Computed values

At the DFT (PBEsol) level, ordered ScGa0.5Al0.5O3 [#8] shows a mean radius of the first coordination shell around the scandium site of 2.068 Å.